Calculations on InPtPa (space group F-43m, #216) with PBEsol, Reuss's bound at 300 K yield a Reuss-averaged bulk modulus at 300 K (PBEsol) of 124.7 GPa.
With PBEsol, Reuss's bound at 300 K, we obtain for MgCa3 (space group Pm-3m, #221) a Reuss-averaged bulk modulus at 300 K (PBEsol) of 20 GPa.
With PBEsol, Reuss's bound at 300 K, we obtain for ZnAuLi6 (space group Pm-3, #200) a Reuss-averaged bulk modulus at 300 K (PBEsol) of 26.1 GPa.
With PBEsol, Reuss's bound at 300 K, we obtain for Ir2LiGe (space group Fm-3m, #225) a Reuss-averaged bulk modulus at 300 K (PBEsol) of 220.7 GPa.
Calculations on NiYC (space group P4_2/mmc, #131) with PBEsol, Reuss's bound at 300 K yield a Reuss-averaged bulk modulus at 300 K (PBEsol) of 138 GPa.
Calculations on PtThSi (space group I4_1md, #109) with PBEsol, Reuss's bound at 300 K yield a Reuss-averaged bulk modulus at 300 K (PBEsol) of 147.3 GPa.
With PBEsol, Reuss's bound at 300 K, we obtain for Li4MnZr2Br12 (space group Cmmm) a Reuss-averaged bulk modulus at 300 K (PBEsol) of 14.7 GPa.
With PBEsol, Reuss's bound at 300 K, we obtain for PuCo6Ni6B6 (space group R-3m) a Reuss-averaged bulk modulus at 300 K (PBEsol) of 227.1 GPa.